{"formula": "Ti12Mn12C5", "sg": "F-43m", "xc": "r2SCAN", "bulk modulus B [GPa]": 96}